GeOSe [#14], electrons in the conduction band / HSE06 + spin-orbit coupling / thermopower at 300 K for a doping level of 1e+18 cm⁻³ -395 μV K⁻¹ / thermopower at 300 K for a doping level of 1e+19 cm⁻³ -209 μV K⁻¹ / thermopower at 300 K for a doping level of 1e+20 cm⁻³ -80 μV K⁻¹
Ag2HgSiSe4 [#121], electrons in the conduction band / HSE06 + spin-orbit coupling / thermopower at 300 K for a doping level of 1e+18 cm⁻³ -226 μV K⁻¹ / thermopower at 300 K for a doping level of 1e+19 cm⁻³ -80 μV K⁻¹ / thermopower at 300 K for a doping level of 1e+20 cm⁻³ -24 μV K⁻¹
MgGe2O5 [#15], electrons in the conduction band / r2SCAN + spin-orbit coupling / thermopower at 300 K for a doping level of 1e+18 cm⁻³ -349 μV K⁻¹ / thermopower at 300 K for a doping level of 1e+19 cm⁻³ -164 μV K⁻¹ / thermopower at 300 K for a doping level of 1e+20 cm⁻³ -46 μV K⁻¹
CuSiAsS [#160], electrons in the conduction band / r2SCAN + spin-orbit coupling (remark: The undoped crystal's own electrons and holes change the coefficient by 10 μV/K or more up to 10¹⁹ per cm³ at 600 K and up to 10¹⁹ at 900 K, and the second set's often at heavier doping and lower temperature too. Those values hang on the gap, and on giving electrons and holes the same relaxation time. r2SCAN usually makes a gap too narrow. HSE06 gives these bands a gap of 0.99 eV) / thermopower at 300 K for a doping level of 1e+18 cm⁻³ -481 μV K⁻¹ / thermopower at 300 K for a doping level of 1e+19 cm⁻³ -286 μV K⁻¹ / thermopower at 300 K for a doping level of 1e+20 cm⁻³ -118 μV K⁻¹ / thermopower at 300 K for a doping level of 1e+21 cm⁻³ -44 μV K⁻¹
NaBaIrH6 [#216], electrons in the conduction band / r2SCAN + spin-orbit coupling / thermopower at 300 K for a doping level of 1e+18 cm⁻³ -538 μV K⁻¹ / thermopower at 300 K for a doping level of 1e+19 cm⁻³ -341 μV K⁻¹ / thermopower at 300 K for a doping level of 1e+20 cm⁻³ -157 μV K⁻¹ / thermopower at 300 K for a doping level of 1e+21 cm⁻³ -43 μV K⁻¹
PbP7 [P21/c], electrons / HSE06 + spin-orbit coupling / thermopower at 300 K for a doping level of 1e+18 cm⁻³ -551 μV K⁻¹ / thermopower at 300 K for a doping level of 1e+19 cm⁻³ -355 μV K⁻¹ / thermopower at 300 K for a doping level of 1e+20 cm⁻³ -176 μV K⁻¹ / thermopower at 300 K for a doping level of 1e+21 cm⁻³ -42 μV K⁻¹
ordered Mg0.75Zn0.25Se [#215], electrons in the conduction band / HSE06 + spin-orbit coupling / thermopower at 300 K for a doping level of 1e+18 cm⁻³ -283 μV K⁻¹ / thermopower at 300 K for a doping level of 1e+19 cm⁻³ -113 μV K⁻¹ / thermopower at 300 K for a doping level of 1e+20 cm⁻³ -29 μV K⁻¹
teepleite (Na2[B(OH)4]Cl), hole-type charge carriers / HSE06 + spin-orbit coupling / thermopower at 300 K for a doping level of 1e+18 cm⁻³ 726 μV K⁻¹ / thermopower at 300 K for a doping level of 1e+19 cm⁻³ 528 μV K⁻¹ / thermopower at 300 K for a doping level of 1e+20 cm⁻³ 330 μV K⁻¹ / thermopower at 300 K for a doping level of 1e+21 cm⁻³ 143 μV K⁻¹